DFT results

When an Si2=N• dangling bond near the Si₃N₄/polar Al₀.₂₅Ga₀.₇₅N interfaces (4.8 Å into the amorphous Si3N4 from interface 2, the N face, (000-1), of Al0.25Ga0.75N against Si3N4, total charge 0, reaction: N-H → bare N + H on a nearby anion) is calculated with r2SCAN (remark: one path at one site in one model; not checked against measurements), the energy of the initial state relative to the neutral passivated site alone is 0.26 eV, the energy of the transition state relative to the neutral passivated site alone is 0.41 eV and the energy of the final state relative to the neutral passivated site alone is 0.07 eV.